Within DFT (PBEsol), the (001) face of VCoAs (space group Pnma) (6.8 Å thick layer) is found to have a mean nearest-neighbour distance of 2.340 Å, a distance between the top and bottom atomic planes of the slab of 5.704 Å and a minimum interatomic distance of 2.251 Å.
Within DFT (PBEsol), the (010) face of CoNiCu4 (space group Cm) (3.7 Å thick layer) is found to have a mean nearest-neighbour distance of 2.359 Å, a distance between the top and bottom atomic planes of the slab of 2.424 Å and a minimum interatomic distance of 2.109 Å.
Within r2SCAN meta-GGA, the (010) surface of La2PdIn2 (space group C2/m) (6.0 Å film) is found to have a mean nearest-neighbour distance of 2.815 Å, a distance between the top and bottom atomic planes of the slab of 4.078 Å and a minimum interatomic distance of 2.709 Å.
The (001) face of Mg2GeO4 (magnesium orthogermanate) (space group Fddd) (13.5 Å thick layer) was studied in HSE06 hybrid DFT, where its mean nearest-neighbour distance equals 1.820 Å, its distance between the top and bottom atomic planes of the slab equals 12.29 Å and its minimum interatomic distance equals 1.741 Å.
The (100) face of Rh3Pt7 (space group C2/m) (20.6 Å thick layer) was studied in r2SCAN meta-GGA, where its mean nearest-neighbour distance equals 2.698 Å, its distance between the top and bottom atomic planes of the slab equals 19.03 Å and its minimum interatomic distance equals 2.633 Å.
Within r2SCAN meta-GGA, the (110) face of MoPt2Cu (space group P4/mmm) (7.8 Å thick layer) is found to have a mean nearest-neighbour distance of 2.630 Å, a distance between the top and bottom atomic planes of the slab of 5.826 Å and a minimum interatomic distance of 2.587 Å.
A thin film exposing the (001) face of ZrGe3 (t ≈ 10 Å, outermost Zr atoms replaced with Hf) was studied in DFT (PBEsol), where its mean nearest-neighbour distance equals 2.573 Å, its separation of the outermost nuclei along the surface normal equals 7.834 Å and its distance from a substituted site to the nearest host atom in the film equals 2.711 Å.
Within r2SCAN meta-GGA, the (001) surface of LaNiAu2 (space group Cmcm) (11.2 Å film) is found to have a mean nearest-neighbour distance of 2.671 Å, a distance between the top and bottom atomic planes of the slab of 10.24 Å and a minimum interatomic distance of 2.598 Å.
Within r2SCAN meta-GGA, the (110) face of Fe3Co2 (space group P4/mmm) (7.9 Å thick layer) is found to have a mean nearest-neighbour distance of 2.416 Å, a distance between the top and bottom atomic planes of the slab of 6.165 Å and a minimum interatomic distance of 2.383 Å.
The (100) face of Sr2In2O5 (space group C2/m) (4.8 Å thick layer) was studied in HSE06 hybrid DFT, where its mean nearest-neighbour distance equals 2.229 Å, its distance between the top and bottom atomic planes of the slab equals 2.598 Å and its minimum interatomic distance equals 2.102 Å.
Within r2SCAN meta-GGA, the (110) face of MgRhNiIn (space group F-43m) (4.4 Å thick layer) is found to have a mean nearest-neighbour distance of 2.598 Å, a distance between the top and bottom atomic planes of the slab of 2.797 Å and a minimum interatomic distance of 2.557 Å.
Within r2SCAN meta-GGA, the (010) face of Sc6NiZn5 (space group Cmmm) (13.9 Å thick layer) is found to have a mean nearest-neighbour distance of 2.744 Å, a distance between the top and bottom atomic planes of the slab of 11.69 Å and a minimum interatomic distance of 2.573 Å.
The (001) surface of Rb2TlBr3 (space group Immm) (14.3 Å film) was studied in HSE06 hybrid DFT, where its mean nearest-neighbour distance equals 3.358 Å, its distance between the top and bottom atomic planes of the slab equals 12.01 Å and its minimum interatomic distance equals 3.309 Å.
The (010) face of Tl4InI5 (space group Immm) (3.4 Å thick layer) was studied in HSE06 hybrid DFT, where its mean nearest-neighbour distance equals 3.542 Å, its distance between the top and bottom atomic planes of the slab equals 0.000 Å and its minimum interatomic distance equals 3.518 Å.
The (101) face of Ti4MoN4 (space group I4/m) (10.7 Å thick layer) was studied in r2SCAN meta-GGA, where its mean nearest-neighbour distance equals 2.006 Å, its distance between the top and bottom atomic planes of the slab equals 9.561 Å and its minimum interatomic distance equals 1.881 Å.
The (100) face of LaCoBN (space group P4/nmm) (12.9 Å thick layer) was studied in r2SCAN meta-GGA, where its mean nearest-neighbour distance equals 1.878 Å, its distance between the top and bottom atomic planes of the slab equals 11.12 Å and its minimum interatomic distance equals 1.396 Å.
The (11-20) surface of RuCo2PtAl4 (space group R-3m) (10.3 Å film) was studied in DFT (PBEsol), where its mean nearest-neighbour distance equals 2.472 Å, its distance between the top and bottom atomic planes of the slab equals 8.562 Å and its minimum interatomic distance equals 2.397 Å.
Within DFT (PBEsol), the (10-10) face of GdPdTl (space group P-62m) (13.3 Å thick layer) is found to have a mean nearest-neighbour distance of 2.847 Å, a distance between the top and bottom atomic planes of the slab of 11.51 Å and a minimum interatomic distance of 2.801 Å.
The (001) face of YNiZn3 (space group P2_1/m) (13.0 Å thick layer) was studied in r2SCAN meta-GGA, where its mean nearest-neighbour distance equals 2.488 Å, its distance between the top and bottom atomic planes of the slab equals 11.32 Å and its minimum interatomic distance equals 2.358 Å.
The (010) face of LaYCo2 (space group Amm2) (10.0 Å thick layer) was studied in r2SCAN meta-GGA, where its mean nearest-neighbour distance equals 2.446 Å, its distance between the top and bottom atomic planes of the slab equals 8.468 Å and its minimum interatomic distance equals 2.159 Å.
A sheet of Zr2SeTe3 (space group P-3m1) (2 layers) was studied in r2SCAN+D3(BJ), where its mean nearest-neighbour distance equals 2.814 Å, its separation of the outermost nuclei along the surface normal equals 10.32 Å and its mean interlayer distance equals 6.696 Å.
Within r2SCAN meta-GGA, the (100) face of Pd7CuP2 (space group I4/mmm) (3.9 Å thick layer) is found to have a mean nearest-neighbour distance of 2.387 Å, a distance between the top and bottom atomic planes of the slab of 2.746 Å and a minimum interatomic distance of 2.288 Å.
Within r2SCAN meta-GGA, the (110) face of Ni4CuAl3 (space group P4/mmm) (4.1 Å thick layer) is found to have a mean nearest-neighbour distance of 2.407 Å, a distance between the top and bottom atomic planes of the slab of 2.335 Å and a minimum interatomic distance of 2.374 Å.
Within r2SCAN meta-GGA, the (110) face of L21 TiNi2Sn (8.5 Å thick layer) is found to have a mean nearest-neighbour distance of 2.507 Å, a distance between the top and bottom atomic planes of the slab of 6.994 Å and a minimum interatomic distance of 2.471 Å.
The (10-10) face of Mg2Ag3In (space group P-3m1) (16.2 Å thick layer) was studied in r2SCAN meta-GGA, where its mean nearest-neighbour distance equals 2.809 Å, its distance between the top and bottom atomic planes of the slab equals 14.37 Å and its minimum interatomic distance equals 2.723 Å.
The (101) face of Ca4La2As3O2 (space group I4/mmm) (4.4 Å thick layer) was studied in r2SCAN meta-GGA, where its mean nearest-neighbour distance equals 2.476 Å, its distance between the top and bottom atomic planes of the slab equals 3.755 Å and its minimum interatomic distance equals 2.274 Å.
The (11-20) surface of PbSnTe2 (space group R3m) (6.6 Å film) was studied in HSE06 hybrid DFT, where its mean nearest-neighbour distance equals 2.955 Å, its distance between the top and bottom atomic planes of the slab equals 4.482 Å and its minimum interatomic distance equals 2.901 Å.
A (001) film of PdAu2Cu2Zn2 (about 12 Å thick (on the ordered crystal's own axes), with In for the outermost Au) was studied in DFT (PBEsol), where its mean nearest-neighbour distance equals 2.629 Å, its separation of the outermost nuclei along the surface normal equals 11.87 Å and its distance from a substituted site to the nearest host atom in the film equals 2.757 Å.
The (010) face of Ti2Cu3Al (space group Cmmm) (6.3 Å thick layer) was studied in r2SCAN meta-GGA, where its mean nearest-neighbour distance equals 2.538 Å, its distance between the top and bottom atomic planes of the slab equals 4.388 Å and its minimum interatomic distance equals 2.462 Å.
The (110) face of RuNiCuAl2 (space group I4mm) (8.4 Å thick layer) was studied in r2SCAN meta-GGA, where its mean nearest-neighbour distance equals 2.457 Å, its distance between the top and bottom atomic planes of the slab equals 6.403 Å and its minimum interatomic distance equals 2.357 Å.
Within r2SCAN meta-GGA, the (010) face of Ti4TaRu (space group C2/m) (11.1 Å thick layer) is found to have a mean nearest-neighbour distance of 2.588 Å, a distance between the top and bottom atomic planes of the slab of 9.085 Å and a minimum interatomic distance of 2.526 Å.
Within r2SCAN meta-GGA, the (010) surface of Ba6IrO2 (space group C2/m) (8.7 Å film) is found to have a mean nearest-neighbour distance of 2.525 Å, a distance between the top and bottom atomic planes of the slab of 7.200 Å and a minimum interatomic distance of 2.357 Å.